Computed values

| Formula | Space group | System | Method | Remark | Result |
|---|---|---|---|---|---|
| ordered ScAs<sub>0.5</sub>Sb<sub>0.5</sub> | No. 194 | Te on the Sb site, substitution level 1/8 | r2SCAN+D3(BJ)+SOC | doubtful | density of states within about 0.4 eV of the Fermi level 0.289 states/eV per atom |
| Hf<sub>4</sub>N<sub>4</sub>Sc | No. 87 | neutral N vacancy defect, supercell size: 36 atoms | HSE06 | - | density of states within about 0.4 eV of the Fermi level 0.310 states/eV per atom |
| AgMgPd<sub>2</sub> | No. 123 | Li on the Pd site, substitution level 1/16 | PBEsol | doubtful: the average over energy may be far from the value at the Fermi level itself, and can even change the other way | density of states within about 0.4 eV of the Fermi level 0.332 states/eV per atom |
| AsB<sub>3</sub>N<sub>2</sub> | No. 156 | neutral N self-interstitial, supercell size: 48 atoms | HSE06 | - | density of states within about 0.4 eV of the Fermi level 0.036 states/eV per atom |
| Cu14ZnSn | Amm2 | neutral Cu vacancy (site 5 of 7), 48-atom cell | HISS | - | density of states within about 0.4 eV of the Fermi level 0.218 states/eV per atom |
| Ir2RhAl3 | P4/mmm | neutral Al-on-Ir antisite, 24-atom cell | HISS | - | density of states within about 0.4 eV of the Fermi level 0.192 states/eV per atom |
| Al<sub>6</sub>CoRh<sub>3</sub>Ru<sub>2</sub> | No. 69 | - | PBEsol | doubtful | density of states within about 0.4 eV of the Fermi level 0.299 states/eV per atom |
| Al<sub>3</sub>C<sub>4</sub>Y<sub>5</sub> | No. 127 | B on the C site (next to 2 Al), dopant: B, 12.5% | HSE06 | - | density of states within about 0.4 eV of the Fermi level 0.212 states/eV per atom |
| Pt5InGe | P4/mmm | Cu substituting for Pt (12-fold site), 1 in 20 | HSE06 | - | density of states within about 0.4 eV of the Fermi level 0.260 states/eV per atom |
| AgAu<sub>6</sub>CdMn | No. 8 | - | PBEsol | - | density of states within about 0.4 eV of the Fermi level 0.310 states/eV per atom; spin polarisation near the Fermi level -9.97 %; largest spin moment on one atom 4.049 μB; energy of mixing from MnAu6Ag2 and MnAu6Cd2 in the C2/m structure -9.478 meV/atom |
| Mo4MnB2Si | Fmmm | neutral B interstitial, 32-atom cell | PBEsol | not the ground state | density of states within about 0.4 eV of the Fermi level 0.613 states/eV per atom; spin polarisation near the Fermi level 9.43 %; net spin moment of the cell 7.774 μB; largest spin moment on one atom 1.823 μB |
| CuSn4 | Ccce | - | LDA | - | density of states within about 0.4 eV of the Fermi level 0.433 states/eV per atom |
| Co<sub>2</sub>Mo<sub>2</sub>Ni<sub>3</sub>Si<sub>8</sub> | No. 160 | Ge on the Si site (site 6 of 8), substitution level 1/24 | r2SCAN | - | density of states within about 0.4 eV of the Fermi level 0.432 states/eV per atom |
| Ni<sub>17</sub>Si | No. 38 | close dopant pair | r2SCAN | - | density of states within about 0.4 eV of the Fermi level 1.282 states/eV per atom; spin polarisation near the Fermi level -71.63 %; net spin moment of the cell 20.6 μB; largest spin moment on one atom 0.718 μB |
| CaCoGe<sub>2</sub>Pd | No. 119 | neutral Ge on the Pd site, supercell size: 25 atoms | HSE06 | - | density of states within about 0.4 eV of the Fermi level 0.311 states/eV per atom; spin polarisation near the Fermi level 1.40 %; net spin moment of the cell 8.769 μB; largest spin moment on one atom 1.853 μB |
| Ga<sub>2</sub>S<sub>2</sub>Te | - | two-dimensional structure | rev-vdW-DF2 | - | density of states within about 0.4 eV of the Fermi level 0.275 states/eV per atom |
| CuHfMgZn | No. 216 | neutral Zn on the Mg site, supercell size: 32 atoms | r2SCAN+SOC | - | density of states within about 0.4 eV of the Fermi level 0.332 states/eV per atom |
| hexagonal Nb<sub>5</sub>Si<sub>3</sub> | - | Mn on the Si site, substitution level 1/12 | r2SCAN+rVV10 | - | density of states within about 0.4 eV of the Fermi level 0.663 states/eV per atom |
| AlIr<sub>7</sub> | No. 225 | - | optB88-vdW | - | density of states within about 0.4 eV of the Fermi level 0.811 states/eV per atom |
| L12 TaCo3 | Pm-3m | Sb substituting for Ta, 25% Sb | PBEsol | - | density of states within about 0.4 eV of the Fermi level 1.179 states/eV per atom |
| Sr2Ni6Sn | C2/m | - | HSE06 | - | density of states within about 0.4 eV of the Fermi level 0.409 states/eV per atom |
| MoPtPdNi | P4mm | Ag substituting for Pt, 1 in 8 | HSE06 | - | density of states within about 0.4 eV of the Fermi level 0.521 states/eV per atom |
| B2 PdCu | Pm-3m | Lu substituting for Pd, 1 in 16 | HSE06 | - | density of states within about 0.4 eV of the Fermi level 0.206 states/eV per atom |
| ordered YTe<sub>0.5</sub>Se<sub>0.5</sub> | No. 99 | Cl on the Te site, substitution level 1/8 | r2SCAN+SOC | - | density of states within about 0.4 eV of the Fermi level 0.473 states/eV per atom |